{"formula": "amorphous InGaZnO4 with a low mass density of 4.75 g cm⁻³", "case": "H atom (of a hydroxyl; nearest O at 0.981 and 2.16 Å; its O has Ga at 1.97 Å (which has 4 O), In at 2.14 Å (5 O), Zn at 2.47 Å (4 O)) at interstitial H (charge +1; as a hydroxyl; nearest metals Ga at 2.4 Å, In at 2.7 Å, Zn at 2.9 Å, In at 2.9 Å and Zn at 3.2 Å)", "xc": "LAK on r²SCAN geometries", "remark": "such values missed their lab check, which had only other elements; a learned potential made the glass", "C_Q (e²qQ/h) of ²H [MHz]": 0.249, "quadrupolar asymmetry": 0.09}